First-principles data

| crystal | system | method | remark | net Al growth per cycle (100 °C) [atoms/nm²] | net Ru growth per cycle (100 °C) [atoms/nm²] | net Al growth per cycle (200 °C) [atoms/nm²] | net Ru growth per cycle (200 °C) [atoms/nm²] | net Al growth per cycle (300 °C) [atoms/nm²] | net Ru growth per cycle (300 °C) [atoms/nm²] |
|---|---|---|---|---|---|---|---|---|---|
| thermal ALD of RuAl on Al-terminated RuAl(100) from Ru(EtCp)2, then Al(CH3CH(CH2)CH3)3 | doses: 10 Pa for 2 s then 100 Pa for 10 s, with 5 s purges | a mean-field microkinetic model on r²SCAN+rVV10//rev-vdW-DF2 (worse than guessing on published processes) | this model missed its lab check; depends on steps whose barriers are unknown; the model has no sink for the precursor's carbon, so any that stays limits growth; the cycles deposit an excess of the co-reactant's metal; the co-reactant alone keeps depositing its own metal | 3.6 | 0.00 | 2000 | 0.00 | 180000 | 0.00 |